Calculated properties

Q: What does r2SCAN on r2SCAN+rVV10 geometries give for the reaction Al-O + H2S → Al-SH + H-O of one molecule with one Al-O bond in glassy LaAlO3 (for cleavage of one typical Al–O bond of length 1.72 Å, Al center bound to 4 O, departing O bound to 1 Al and 2 La, angles at O of 127° and 127° to the bond) (remark: the same calculation in r2SCAN+rVV10 missed its lab check on reaction energies; a learned potential made the glass; other bonds change too; the search is unsure in glasses with a metal; the molecule falls apart with no barrier; the attacked bond doesn't fully break; includes a lasting rearrangement of the glass)?
A: The energy of the product minus that of the free molecule plus the empty glass is 1.69 eV.

Q: What does LAK on r2SCAN geometries give for a Ga atom (bonded to 4 O; 1.65 Å from the defect) at an O vacancy (charge +2; the missing O was bonded to 2 In and 1 Ga; nearest metals Ga at 1.7 Å, In at 2.1 Å, In at 2.3 Å, In at 3.2 Å and Ga at 3.3 Å) in amorphous InGaZnO_x (In/Ga/Zn molar ratio 3/1/1) (remark: such values missed their lab check; a learned potential made the glass)?
A: The ⁷¹Ga NMR quadrupolar coupling parameter C_Q is 19.2 MHz.

Q: What does DFT (r2SCAN) give for ZrN (zirconium(III) nitride) (Fm-3m) ((110)[1-10] shear test under a steady hydrostatic tensile preload of 2 GPa, otherwise free to deform, stress and strain zeroed after preloading)?
A: The length of the most stretched Zr–N bond at 0% shear strain is 2.299 angstrom, the length of the most stretched Zr–N bond at 1.4% shear strain is 2.315 angstrom, the length of the most stretched Zr–N bond at 3.5% shear strain is 2.342 angstrom, the length of the most stretched Zr–N bond at 7% shear strain is 2.391 angstrom and the length of the most stretched Zr–N bond at 10.5% shear strain is 2.445 angstrom.

Task: estimate the G0W0@r2SCAN + r2SCAN relaxation energies result for Pd on Nb's site in ferroelectric LiNbO3 (R3c) (remark: less sure for a partly filled d or f shell; a charge may not be stable; the host's gap is unsure; not converged with the cell's size; not checked against measurements).
Answer: (1−/2−) defect level above the top of the valence band 3.22 eV

Q: What does r2SCAN+rVV10 give for the etch step (*N)3SiF + HF(g) + HF(g) → (*N)2SiF2 + *NH + HF(g) (HF breaking the Si-N back bond, with a second HF as the proton's relay) on amorphous Si3N4 with 4.3 F and 4.3 NH per nm² (at the Si that starts bonded to F at 1.58, N at 1.73, N at 1.77 and N at 1.80 Å, whose 1.80 Å bond breaks, 1.16 nm² cell) (remark: this method missed its lab check on barriers; a lower path may exist; its edge-sharing tetrahedra may be unusually reactive; one patch of a glass that a learned potential made; one site of one small amorphous model; the surface is metastable, as it has a lower form)?
A: The ΔE‡ relative to the adsorbed reactants is 1.34 eV, the energy of the transition state with respect to the infinitely separated reactants is 0.15 eV and the E(TS) − E(adsorbed products) is 2.92 eV.

Q: What does optB88-vdW//rev-vdW-DF2 give for the dissociation of adsorbed SiH3N(CH3)2 into adsorbed SiH2N(CH3)2 and H on N(CH3)2-precovered Ni/Si-terminated NiSi(111) (3.5 N(CH3)2/nm²) (1.16 nm² surface supercell) (remark: the same calculation in rev-vdW-DF2 missed its lab check on clean surfaces' barriers; the barrier may be far too high, as the path may not begin at the reactant's lowest pose; getting through the layer probably has a higher barrier)?
A: The ETS relative to the gas-phase reactant is 0.23 eV.

Q: What does PBEsol at r2SCAN's lattice give for an oxygen–scandium defect pair (O_{N}–Sc_{Al}) in w-aluminium nitride (charge state -1, Cs symmetry)?
A: The ⟨d(O–Al)⟩ over 2 Al neighbors of the defect O is 1.784 angstrom.

Q: What does DFT (r2SCAN) give for an aluminum–zirconium defect pair (Al_{La}–Zr_{La}) in A-lanthanum sesquioxide (net charge -1 e)?
A: The average partial charge from Bader analysis of 3 oxygen atoms 3.7 Å away from the defect center is -1.42 e, the average partial charge from Bader analysis of 2 oxygen atoms 4.1 Å away from the defect center is -1.41 e, the Bader charge on a single La atom at 4.8 Å from the defect centre is 2.02 e and the Bader charge on a single O atom at 5.3 Å from the defect centre is -1.42 e.

Q: What does rev-vdW-DF2 with HSE06 band edges give for gold at the magnesium position in MgZnSe2 (P-4m2) (chemically ordered alloy, elemental reservoirs (Δμi = 0 for all species)) (remark: not checked against measurements)?
A: The formation energy with the Fermi level at midgap is 3.53 eV and the stable charge state q at midgap EF is -1 e.

Q: What does DFT (r2SCAN) give for an O atom (bonded to 3 In; to 3 In and 1 Ga without the defect; 3.65 Å from the defect) at an O vacancy holding one H (charge -1; as H on metal; the missing O was bonded to 3 In and 1 Ga; nearest metals Ga at 1.7 Å, In at 2.0 Å, In at 2.4 Å, In at 2.7 Å and In at 2.9 Å) in amorphous indium gallium oxide with an atomic In:Ga ratio of 1:1 (remark: not checked against measurements; a learned potential made the glass; the structure isn't a minimum in HSE06; it may ionize in a larger cell; metals trap two of the electrons, and in HSE06 such forms are almost never as stable as charge +1; without the cell's charged background, about 0.2 eV higher per unit of positive charge; with the core hole its sign may differ)?
A: The initial-state O 1s core-level binding energy shift relative to the O average in the defect-free film is 0.14 eV and the change in the atom's initial-state O 1s binding energy on introducing the defect is -0.01 eV.

Task: estimate the RPBE//r2SCAN+rVV10 result for the reaction YI3* → Y vacancy + YI3(g) at a top Y atom (originally bonded to 3 O and 3 F) on Y2O3(111) (bixbyite, Ia-3, fluorinated surface, 3.1 F/nm²) (surface unit cell of 1.94 nm²) (remark: not checked against measurements; a state may be metastable).
Answer: etch product desorption energy 4.97 eV

Q: What does DFT (PBEsol) give for adsorbed Mn cluster of size n = 2 on Ta(110) (most stable configuration found, no reaction with the surface) (remark: the same calculation in r2SCAN+rVV10 missed its lab check)?
A: The cluster binding energy per atom vs. separated adatoms on the surface (positive = bound) is 0.10 eV, the ΔE for detaching one adatom to infinite separation on the surface is 0.19 eV and the cluster binding energy per atom with respect to atoms in vacuum (> 0 if bound) is 3.91 eV.

Task: estimate the transition-state theory on HSE06-D3(BJ)//r2SCAN+rVV10 result for the etch step (*Ge)SiF3 + H2O(g) → *GeH + SiF3(OH)(g) (H2O breaking the last Si-Ge back bond) on Ge(111) with a monolayer of H (one on each outermost Ge atom) (1.25 nm² supercell) (remark: r2SCAN+rVV10 missed its lab check on barriers).
Answer: base-10 logarithm of the reaction rate in s⁻¹ per unoccupied site, starting from the gaseous reactant at 1 Torr and 25 °C -18.5, base-10 logarithm of the reaction rate in s⁻¹ per unoccupied site, starting from the gaseous reactant at 1 Torr and 250 °C -9.6, base-10 logarithm of the reaction rate in s⁻¹ per unoccupied site, starting from the gaseous reactant at 1 Torr and 600 °C -4.7 and log base 10 of the per-second reaction rate constant of the adsorbed species at 25 °C -11.1

Task: estimate the B3LYP-D4/C-PCM result for the first saddle point on the reaction path for Ti–O bond rupture by HF in water-solvated Ti(OH)F2-OTi(OH)3 (cluster model for TiO2) (3 further explicit waters, etchant at 1 mol/L, a path on which the metal first binds the new group; at this point: Ti-F forms and H transfer).
Answer: Ti(central)–O(leaving) bond length 1.998 angstrom, absolute value of the imaginary frequency 136 cm^-1, titanium–fluorine separation along the forming bond 2.399 angstrom and attack angle relative to the bond to the leaving group 85 degrees

Task: estimate the DFT (r2SCAN) result for Sb at the Σ17 (530)[001] symmetric tilt grain boundary in bcc Mo (substituting for Mo 3.0 Å from the boundary plane, one solute atom per 0.87 nm²) (remark: this method missed its lab check).
Answer: energy change on moving the solute from a substitutional site in bulk Mo to the segregation site -0.57 eV

Task: estimate the PBEsol on rescaled r2SCAN geometries result for an unsupported nanowire of diameter 0.58 nm with its axis along [10-10], made of TaSi2 (tantalum disilicide) (P6222) (15 atoms/cell, cell formula Ta5Si10) (remark: not checked against measurements; partly reconstructed from the ideal cut).
Answer: energy per atom relative to the bulk crystal at 0 K 1.437 eV per atom and energy relative to bulk, normalised to the nominal surface area (T = 0 K) 2.31 J m⁻²

Task: estimate the hybrid DFT (HSE06) result for B on C's site next to a vacancy of C in 3C-SiC (F-43m) (3C polytype, charge 0, spin 1/2, about Cs symmetry, nucleus: Si with 2 C at 1.86 to 1.87 Å and 1 B at 1.92 Å, 3.0 Å from the atom with the most spin) (remark: the isotropic part lacks core polarization).
Answer: ²⁹Si Fermi contact term -98.1 MHz and ²⁹Si anisotropic HFCC A_aniso (A∥ = A_iso + 2A_aniso) -12.8 MHz

Q: What does r2SCAN with HSE06 band edges give for Ta on Zr's site in HfZrO4 (P21) (an ordered alloy) (remark: spin-orbit coupling matters here, and is left out; less sure for a partly filled d or f shell; the host's gap may be too narrow; this method missed its lab check)?
A: The (1−/3−) defect level above the top of the valence band is 5.10 eV and the (1−/3−) defect level below the bottom of the conduction band is 0.60 eV.

Task: estimate the collision-limit rate theory on ωB97M-V//ωB97X-D3(BJ) result for the vapor-phase ligand metathesis of HfH2I2 with BH3 giving HfH3I and BH2I (remark: not checked against measurements; no saddle was found, and the real rate may be far lower; one step's saddle wasn't found in DFT; the pair may be trapped as a complex).
Answer: decadic logarithm of an upper limit on the probability that a collision results in reaction at 100 °C in the high-pressure limit -17.3, decadic logarithm of an upper limit on the probability that a collision results in reaction at 200 °C in the high-pressure limit -13.5, decadic logarithm of an upper limit on the probability that a collision results in reaction at 300 °C in the high-pressure limit -11.1 and decadic logarithm of an upper limit on the probability that a collision results in reaction at 400 °C in the high-pressure limit -9.3

Q: What does DFT (r2SCAN) give for germanium at the zinc position in zinc-blende ZnS (F-43m) (net magnetization 0 μB (q = +2), 1 μB (q = +1)) (remark: such barriers missed their lab check, and real ones can be far lower)?
A: The electron capture barrier from Marcus theory (initial charge state +2) is 0.25 eV, the classical barrier for hole capture at charge state +1 (configuration-coordinate diagram) is 0.05 eV and the Marcus hole-capture barrier, q = +1 is 0.03 eV.

Q: What does HSE06 on r2SCAN+rVV10 geometries give for rock salt AlN with Sr on 4.17% of the cation sites and Ge on 4.17% of the cation sites (stress-free, one quasi-random Al44Sr2Ge2N48 cell) (remark: not checked against measurements)?
A: The VBM relative to wurtzite, aligned at the anions is 0.38 eV and the lowest unoccupied level relative to that of the wurtzite phase, aligned at the anions is -0.05 eV.

Q: What does r2SCAN on r2SCAN+rVV10 geometries give for an O atom (in CO; bonded to C) of the adsorbed product of the step Ni(CO)4 → Ni(CO)3* + CO* on bare Ir(111) (coverage 0.98 per nm²) (remark: the product may have lower forms)?
A: The O Bader charge (ground state) is -1.11 e, the Q_Bader of O (final state, incl. core-hole charge) is -0.70 e and the increase in the adsorbate's Bader electron population with the core hole (an overestimate of the charge transfer) is 0.97.

Task: estimate the rev-vdW-DF2 result for SiHI2 adsorbed on Si-terminated PtSi(011) (axes b < a < c) precovered with 17.7 Pt per nm² (1.58 nm² cell) (remark: this method missed its lab check on clean surfaces; a pose with a barely broken bond is lower; an adsorbed state may be short-lived).
Answer: formation energy referenced to gas-phase HI, SiH4 and H2 -3.47 eV and adsorption energy relative to that on the clean surface (positive = destabilized) -0.83 eV

Task: estimate the PBEsol ΔSCF on r2SCAN+rVV10 geometries result for a C atom (bonded to 2 F, and to 2 Ru of the surface) of intact adsorbed CF2 on Ru(0001), with a full layer of H in fcc hollows (coverage 0.99 per nm²) (remark: its lab check passed, but had no case like this; at best metastable, as a reacted form is lower; a bond of the surface opens).
Answer: C 1s BE (vs. EF, one-point calibration to experiment) 287.25 eV

Task: estimate the hybrid DFT (HSE06) result for As on N's site next to B on Ga's site in wurtzite GaN (P63mc) (charge +1, spin 1/2, about Cs symmetry, nucleus: Ga with 4 N at 1.93 to 2.01 Å, 4.77 Å from the atom with the most spin, mean of 2 alike).
Answer: ⁶⁹Ga nuclear quadrupole coupling eQV_zz/h 18.4 MHz, asymmetry parameter of the electric-field-gradient (EFG) tensor 0.15, spin-up minus spin-down electron count in the atom's Voronoi cell 0.010 electrons, s-orbital spin population in the atom's PAW sphere 0.001 electrons, l = 1 component of the spin population in the atom's PAW sphere 0.009 electrons and d contribution to the site's PAW-sphere spin magnetisation 0.004 electrons

Task: estimate the HSE06-D3(BJ)//r2SCAN+rVV10 result for the etch step COF2(g) → COF (on 1 Cu and 1 O) + F (on 2 Cu), with the surface's Cu-Cu formed, and Cu-Cu, Cu-Cu, Cu-O and Cu-O parted (COF2 breaking its C-F bond) on clean Cu2O(111) (surface unit cell of 1.24 nm²) (remark: not checked against measurements; the path starts from an adduct; the reference surface relaxed to a lower form; the saddle covers only a later part of the step; the saddle covers only part of the step; the surface is metastable, as it has a lower form).
Answer: reverse activation energy 0.68 eV

Q: What does ωB97M-V/SMD//B3LYP-D4 give for the rupture of the Ge–O linkage of GeH3-OH by HF acting together with H3O⁺ in water (explicit solvation by 3 extra waters, 1 molar etchant in preassociated form, associative channel) (remark: this method missed its lab check)?
A: The G_rel of the reactant complex (RC) at 25 °C, with the infinitely separated reactants set to zero is 9.9 kJ/mol.

Task: estimate the hybrid DFT (HSE06) result for C on O's site next to Ge on Zr's site in monoclinic ZrO2 (P21/c) (charge +1, spin 1/2, on the O site with 4 Zr at a mean 2.21 Å, about C1 symmetry, nucleus: O with 3 Zr at 2.01 to 2.16 Å, 3.11 Å from the atom with the most spin) (remark: this charge is never the stable one; the sign means little, as η is near 1).
Answer: electric quadrupole interaction constant eQV_zz/h of O-17 0.50 MHz and asymmetry parameter of the electric-field-gradient (EFG) tensor 0.90

Task: estimate the DFT (r2SCAN) result for a Ga atom (bonded to 4 O at 1.83 to 1.87 Å) in amorphous indium gallium oxide with an atomic In:Ga ratio of 3:1 (pristine structure from quench run 5) (remark: such values missed their lab check; a learned potential made the glass).
Answer: ⁷¹Ga NMR quadrupolar coupling parameter C_Q 11.9 MHz and EFG tensor asymmetry 0.66

Q: What does LAK with a full core hole on r2SCAN geometries give for an O atom (neighbours Ga at 1.80 Å (which has 4 O), Zn at 1.94 Å (5 O), Zn at 1.96 Å (4 O)) in amorphous Ga-Zn oxide (Ga:Zn = 1:1) (defect-free, quenched sample 2, 1 eV broadening, energy scale calibrated to ZnO's measured peak) (remark: not checked against measurements; a learned potential made the glass)?
A: The X-ray absorption cross-section σ at O K-edge peak 1 of 3 is 0.87 Mb, the absolute height of the 2nd of 3 peaks in the oxygen K-edge absorption spectrum is 0.66 Mb and the O K-edge absorption cross section at the 3rd of 3 peaks is 0.53 Mb.

Task: estimate the PBEsol ΔSCF on r2SCAN+rVV10 geometries result for an F atom (in C4F3; bonded to C; F-C 1.31 Å; one of 2 alike) of reacted hexafluorobutadiene (split into 3 × F (on Al and Ru) and C4F3 (on Al and Ru)) on clean RuAl(110) (adsorption density 1.00 nm⁻²) (remark: not checked against measurements; other products may be lower).
Answer: EB(F 1s) plus adsorbate-free surface work function, minus EB of F bonded to C in gaseous C4F6 (F–C 1.31 Å) -2.46 eV

Task: estimate the HISS result for a platinum–fluorine defect pair (Pt_{Si}–F_{i}) in c-elemental silicon (overall spin moment 0 μB when the defect charge is +1, 1 μB when it is 0, metastable arrangement when it is 0) (remark: it has rearranged away from the named sites; from an extrapolated curve; such barriers missed their lab check, and real ones can be far lower).
Answer: classical activation energy for electron capture at charge +1, from the CC diagram 0.25 eV